At the r²SCAN+rVV10 level, ZrCl4 on fluorinated wurtzite ZnO(10-10) with 11.9 F/nm² (molecular adsorption, coverage 0.75 nm⁻²) (remark: the surface is metastable, as it has a lower form; at best metastable, as a reacted form is lower in r2SCAN+rVV10; a bond of the surface opens) shows a shortest bond from adsorbate Cl to surface Zn of 2.31 Å, a shortest bond from adsorbate Zr to surface O of 2.04 Å, a shortest bond from adsorbate Zr to surface F of 2.00 Å and a largest Δd(Zr-Cl) on adsorption of 0.387 Å.